{"formula": "adsorbed cyclo-C(CH2)CCCCHCH on the (10-15) surface of ruthenium", "xc": "rev-vdW-DF2", "net Bader charge of the adsorbate [e]": -1.12, "ΔWF on adsorption, 1.35 nm² per adsorbate [eV]": -0.38, "highest harmonic vibrational frequency of the adsorbate [cm-1]": 3069}
{"formula": "aqueous cleavage of the Ga-O bond of [Ga(OH)3-OSi(OH)3]⁻ (a cluster model of a silicate of Ga) by water", "case": "pure-water hydrolysis, 3 explicit water molecules added", "xc": "ωB97M-V/SMD//B3LYP-D4", "remark": "this method missed its lab check; the metal has fewer neighbors than in many solids, so may react far more easily than its film; the metal may hold too few waters; ωB97M-V's barriers on metals are below measured ones; forms with a further bridge, which can be much lower, were left out", "effective activation Gibbs energy at 25 °C (maximum rise above the lowest preceding minimum, reactants included) [kJ mol⁻¹]": 72.7, "per-bond log10 TST rate (rate in s⁻¹) in water alone at T = 25 °C": 0.1}
{"formula": "amorphous gallium zinc oxide with an atomic Ga:Zn ratio of 1:5", "case": "Ga atom (neighbours O at 1.84, 1.85 and 1.87 Å; nearest metal Zn at 2.67 Å; 2.77 Å from the defect) with the most spin in its sphere at an O vacancy holding one H (charge 0; as H on metal; the missing O was bonded to 1 Ga and 2 Zn; nearest metals Zn at 1.8 Å, Zn at 2.1 Å, Zn at 2.7 Å, Zn at 2.8 Å and Ga at 2.8 Å)", "xc": "HSE06 on r2SCAN geometries", "remark": "a learned potential made the glass; the structure isn't a minimum in HSE06; this form is never the stable one in HSE06", "l = 0 component of the spin population in the atom's PAW augmentation sphere [electrons]": 0.059, "p-orbital spin population in the atom's PAW sphere [electrons]": 0.073, "l = 2 spin population in the atom's PAW augmentation sphere [electrons]": 0.024}
{"formula": "AlCl3(ads) on surface-fluorinated wurtzite-structure ZnO(10-10) with 11.9 F per 100 Å²", "case": "molecularly adsorbed at 0.75 per nm²", "xc": "ωB97M-V//r2SCAN+rVV10", "remark": "not checked against measurements; counts from the monomer, though the vapour can be largely dimers; the surface is metastable, as it has a lower form; at best metastable, as a reacted form is lower in r2SCAN+rVV10; a bond of the surface opens", "ΔE_ads (negative means binding) [eV]": -2.30}
{"formula": "TiN(100) (clean surface)", "case": "reaction Ta(NMe2)5 → Ta(NMe2)4* + NMe2* (Ta(NMe2)5 = pentakis(dimethylamido)tantalum), A = 1.16 nm² per cell", "xc": "RPBE//r2SCAN+rVV10", "remark": "r2SCAN+rVV10 missed its lab check on barriers; crowded by its periodic images", "activation energy from the adsorbed state [eV]": 0.66, "ΔE‡ relative to the separated reactants [eV]": 2.99}
{"formula": "dissociation of [Pb(OH)(H2O)4]⁺ into [Pb(OH)2(H2O)2], H2O and H⁺ in water", "xc": "ωB97M-V/SMD//B3LYP-D4 with 12 explicit outer waters plus a DLPNO-CCSD(T) correction found without them", "remark": "the same calculation in ωB97M-V/SMD missed its lab check; the method's mean absolute error on like measurements is 1.9 log units", "negative base-10 logarithm of the acid dissociation constant at 25 °C": 9.0}
{"formula": "bare W(110)", "case": "tris(tert-butoxy)(hydroxy)silane adsorbed, 1.13 nm² cell, gas at 10 Pa", "xc": "transition-state theory on r2SCAN+rVV10", "remark": "crowded by its periodic images; the adsorbed molecule has a nearly broken bond", "common logarithm of the fraction of sites occupied by the intact molecule at equilibrium at 250 °C, disregarding reactions": 0.0}
{"formula": "layered hexagonal phase of GaN containing magnesium at 4.17% and hafnium at 4.17% of the cation sites, constrained to stay flat", "case": "zero pressure, one Ga44Mg2Hf2N48 SQS", "xc": "HSE06 on r2SCAN+rVV10 geometries", "remark": "not checked against measurements", "ΔE relative to wurtzite [meV per formula unit]": 418.0}
{"formula": "one Mn atom on free-standing monolayer h-BN with a single B vacancy whose 3 rim atoms are replaced by O", "xc": "HSE06+rVV10 on r2SCAN+rVV10 geometries", "remark": "not checked against measurements; assumes that the spin changes freely", "penetration barrier through the sheet from the landing site [eV]": 3.31}
{"formula": "clean Pt(111) surface", "case": "one impact of a neutral 14.3 eV Xe atom, θi = 45° from the normal, impact parameters b1 = 1.61 Å and b2 = 1.20 Å (both top-layer Pt), Ts = 0 K, depth = 0 at the topmost host atom, negative above", "xc": "r2SCAN molecular dynamics", "remark": "one trajectory, not a mean", "kinetic energy carried by the projectile 1.3 fs into the trajectory [eV]": 14.36, "kinetic energy carried by the projectile 16.5 fs into the trajectory [eV]": 14.40, "kinetic energy carried by the projectile 30.6 fs into the trajectory [eV]": 14.43, "kinetic energy carried by the projectile 44.7 fs into the trajectory [eV]": 14.34, "kinetic energy carried by the projectile 59 fs into the trajectory [eV]": 13.67, "kinetic energy carried by the projectile 73.9 fs into the trajectory [eV]": 11.72}
{"formula": "ruthenium monoaluminide", "sg": "Pm-3m", "case": "C_i", "xc": "r2SCAN", "remark": "not checked against measurements", "E_f − E_f,min for C sites, Ru-rich limit bounded by zero native defect formation energy [eV]": 0.00, "E_f − E_f,min for C sites, Al-rich limit bounded by zero native defect formation energy [eV]": 0.00, "formation energy above that of the most favorable C site, for chemical potentials at the middle of their allowed range [eV]": 0.00}
{"formula": "oxygen vacancy with incorporated sulfur near the interface between amorphous Al2O3 and the amorphous In3GaZn2O8 beneath it", "case": "0.4 angstroms inside the In3GaZn2O8 (amorphous) from interface 1", "xc": "HSE06", "remark": "one site in one model; a lower structure may be missing; the passivant doesn't stay bonded at the defect; includes a wider rearrangement of the stack; an unsure charge correction; not checked against measurements", "S binding energy with EF at the valence band edge of a-In3GaZn2O8 (free-atom reference, positive = bound) [eV]": 6.20, "binding energy of S relative to a free S atom (positive if bound), Fermi level at midgap of amorphous In3GaZn2O8 [eV]": 3.93}
{"formula": "the reaction Ir(C2H4)2(Cp)* + H* → Ir(C2H4)2* + CpH* on Ir(211)", "xc": "harmonic transition-state theory on rev-vdW-DF2", "remark": "this method missed its lab check on barriers; the path may rise further; a lower path, on which other bonds change too, may exist; only an estimate, as no saddle converged", "log10 of the site-normalized forward rate constant in s⁻¹ at unit coverages, 200 °C": 3.0, "log10 of the site-normalized forward rate constant in s⁻¹ at unit coverages, 300 °C": 4.8, "log10 of the site-normalized forward rate constant in s⁻¹ at unit coverages, 400 °C": 6.1, "log10 kb (s⁻¹ per site, unit coverages) at 300 °C": -11.0}
{"formula": "amorphous Al2O3 with 7.2×10¹⁴ OH/cm²", "case": "reaction O-H* + HfCp(OMe)3 → O-Hf(C5H5)(OMe)2* + MeOH (HfCp(OMe)3 = (cyclopentadienyl)trimethoxohafnium), A = 1.11 nm² per cell", "xc": "optB88-vdW//r2SCAN+rVV10", "remark": "not checked against measurements; one patch of a glass that a learned potential made; the slab has a lower form", "reaction energy to the adsorbed products, relative to the separated reactants [eV]": -1.97, "net reaction energy with reactants and products at infinite separation [eV]": -1.49, "reaction energy for desorption of the gaseous product [eV]": 0.48}
{"formula": "gaseous Hf(NMe2)3⁻", "case": "singlet, anion of: tris(dimethylamido)hafnium", "xc": "ωB97X-D3(BJ)", "remark": "more diffuse functions might bind the anion more", "Hirshfeld charge on Hf [e]": 0.17, "q_Hirshfeld per NMe2 ligand [e]": -0.39}
{"formula": "vacancy of oxygen at the 180-degree domain wall on (010) in polar orthorhombic (Pca21) Hf0.5Zr0.5O2", "case": "charge state 0, 4-fold O site, defect position (0.25, 0.25, 0.25) in the cell of the nonpolar parent phase, alternating cation layers along c, tetragonal pattern and polar-layer registry preserved, 1 defect/53 Å² of wall", "xc": "r2SCAN+rVV10", "remark": "not checked against measurements", "defect binding energy at the domain wall, where positive values favor binding [eV]": -0.002, "absolute domain-to-domain energy difference of the defect [eV]": 0.026}
{"formula": "clean C54-TiSi2(001)", "case": "C atom (in C4F5; bonded to 2 C, and to Ti of the surface) of reacted octafluorocyclobutane (split into F (on Ti), C4F5 (on Ti) and 2 × F (on Si and Ti)), at a coverage of 0.64/nm²", "xc": "PBEsol ΔSCF on r2SCAN+rVV10 geometries", "remark": "not checked against measurements; the thin slab distorts; the surface is metastable, as it has a lower form; other products may be lower", "core-level C 1s binding-energy shift (relative to C bonded to 2 F and 2 C in gaseous C4F8, after adding the adsorbate-free surface's work function) [eV]": -9.59}
{"formula": "loss of one I atom from adsorbed SiHI3 to the surface, forming SiHI2* and I*, on Si-terminated NbSi2(10-12)", "xc": "r2SCAN+rVV10//rev-vdW-DF2", "remark": "the same calculation in rev-vdW-DF2 missed its lab check; an adsorbate has partly split; the barrier may be too low, as DFT didn't follow the whole path", "forward activation barrier from the adsorbed reactant [eV]": 0.04}
{"formula": "Al-terminated CsCl-type NiAl(111) roughened by 0.5 monolayer of its own atoms on random lattice sites", "case": "sample-averaged (N = 2), 128 Å² surface area per cell", "xc": "LAK + Boltzmann transport", "remark": "the same calculation in r2SCAN missed its lab check on pure metals", "complement of the specularity parameter, 1 - p (0 for specular scattering)": 0.801, "surface-scattering contribution to the resistivity–thickness product per surface, thick-film limit [μΩ cm nm]": 12.70}
{"formula": "amorphous InGaZnO4", "case": "O atom (bonded to 2 In and 2 Ga; 2.94 Å from the defect) at an O vacancy holding two H (charge 0; as two H on metals; the missing O was bonded to 3 In and 1 Zn; nearest metals In at 2.1 Å, In at 2.3 Å, Zn at 2.3 Å, In at 2.4 Å and Zn at 2.9 Å)", "xc": "r2SCAN", "remark": "not checked against measurements; a learned potential made the glass; includes a lasting rearrangement of the glass; with the core hole its sign may differ", "initial-state O 1s core-level binding energy shift relative to the O average in the defect-free film [eV]": 0.12, "initial-state contribution to the O 1s binding energy shift, referenced to the same atom with no defect present [eV]": 0.00}
{"formula": "one Pd atom on suspended single-layer 1H-WSe2 with a vacancy cluster of one W plus its six nearest-neighbour Se atoms", "xc": "RPBE on r2SCAN+rVV10 geometries", "remark": "not checked against measurements; the empty opening is metastable; leaving the opening costs more", "through-sheet diffusion barrier from the deepest site [eV]": 0.12}
{"formula": "solid Zr(C5H5)2Cl2", "case": "molecular crystal, space group P-1, 4 formula units per primitive cell", "xc": "rev-vdW-DF2", "remark": "this method missed its lab check on differences between like compounds; probably too high, as the crystal has no thermal expansion or disorder", "molar sublimation entropy Δ_subS_m(298 K, 1 bar) [J/(mol K)]": 205}
{"formula": "transition state of the gas-phase protolysis WH2Cp2 + HCOOH → WH(HCOO)Cp2 + H2", "case": "singlet PES", "xc": "ωB97X-D3(BJ)", "interatomic distance R(W-H) of the cleaving bond [Å]": 2.31, "Mayer bond order of the breaking W–H bond": 0.20, "interatomic distance R(H-O) of the cleaving bond [Å]": 1.84, "Mayer bond order of the breaking H–O bond": 0.00, "W···O separation in the nascent bond [Å]": 2.78, "BO_Mayer(W–O) of the forming bond": 0.27}
{"formula": "isolated neutral Ga–Sr atom pair", "case": "state: lowest found, energy reference: free atoms", "xc": "scalar-relativistic Hartree-Fock", "remark": "not checked against measurements", "energy relative to the separated atoms at R = 1.2 Å [eV]": 66.16, "energy relative to the separated atoms at R = 1.3 Å [eV]": 46.05, "energy relative to the separated atoms at R = 1.4 Å [eV]": 32.45, "energy relative to the separated atoms at R = 1.5 Å [eV]": 23.17, "energy relative to the separated atoms at R = 1.6 Å [eV]": 16.76, "energy relative to the separated atoms at R = 1.8 Å [eV]": 9.013}
{"formula": "gas-phase dissociative electron attachment e⁻ + AlMe2(acac) → AlMe2⁻ + acac", "case": "acac: acetylacetonato", "xc": "PBE0-D3(BJ)//ωB97X-D3(BJ)", "remark": "not checked against measurements", "thermodynamic threshold (T = 0 K) [eV]": 4.96}
{"formula": "a-InGaZnO (In:Ga:Zn = 1:2:1) with one O atom replaced by N", "case": "on a host O site, original nearest neighbours Zn (1.87 Å), Zn (1.91 Å) and In (1.99 Å)", "xc": "HISS", "remark": "a learned potential made the glass; not checked against measurements, and a related check on crystals missed; one site in one model; includes a lasting rearrangement of the glass", "(1+/1−) defect level below the bottom of the conduction band [eV]": 1.25, "(1+/1−) defect level above the top of the valence band [eV]": 2.57}
{"formula": "zirconium trialuminide", "sg": "Pm-3m", "case": "V_Al–V_Zr complex", "xc": "RPBE", "remark": "the same calculation in r2SCAN missed its lab check on diffusion in compounds; a lower path may exist", "activation energy for migration [eV]": 2.16, "activation energy for diffusion (formation + migration), stoichiometric crystal at 300 °C [eV]": 3.32, "migration barrier Em (reference: lowest metastable intermediate on the minimum-energy path) [eV]": 2.04}
{"formula": "diamond (111) slab with every top-layer C capped by a single H", "case": "band of the symmetric Hf-Cl stretch of Cl bonded to Hf (one mode per cell) at the reacting site after the step C-H* + HfCl4 → C-HfCl3* + HCl, in-plane cell area of 0.9 nm²", "xc": "PBEsol", "remark": "the product may have lower forms; less sure, as it couples to atoms that were held", "harmonic wavenumber [cm-1]": 373}
{"formula": "CH3NHCHCH2 adsorbed on Ni(111)", "xc": "r2SCAN+rVV10//rev-vdW-DF2", "remark": "the same calculation in rev-vdW-DF2 missed its lab check", "binding energy to the surface (negative if bound) [eV]": -1.71, "formation energy relative to CH4(g), NH3(g) and H2(g) [eV]": 2.34}
{"formula": "gaseous WO2(OiPr)", "case": "name: isopropoxodioxotungsten", "xc": "ωB97M-V//ωB97X-D3(BJ)", "remark": "not checked against measurements", "AEA [eV]": 2.08}
{"formula": "gas-phase dissociative electron attachment e⁻ + SnMe(OMe)3 → Sn(OMe)3⁻ + CH3", "xc": "ωB97M-V//ωB97X-D3(BJ)", "remark": "not checked against measurements", "thermodynamic threshold (T = 0 K) [eV]": -0.23}
{"formula": "the reaction CH2C(O)CHC(C)O* → CH2C(O)CHCC* + O* on Co(0001)", "xc": "RPBE//rev-vdW-DF2", "forward activation barrier from the adsorbed reactant [eV]": 1.08}